Calculated properties

Task: estimate the DFT-PBEsol result for HfMoN2 [P-3m1].
Answer: volume 10.7 Å³ per atom

Task: estimate the MACE-MPA-0 (machine-learned potential) result for TiAu2 [I4/mmm] (-0.8% biaxial strain in the (001) plane).
Answer: energy relative to the unstrained cell 1.985 meV/atom and mean in-plane stress, positive in tension -2.307 GPa

Task: estimate the HSE06@PBE result for Al1 Cd1 In1 O4 [Imma] (+4.5% biaxial strain in the (001) plane).
Answer: theoretical smallest direct gap 2.574 eV

Task: estimate the MS2 result for FeB-type MnB [Pnma].
Answer: net magnetic moment 0.95 μB per atom
In the lab, it shows a saturation moment per atom of 0.96 μB (0 K).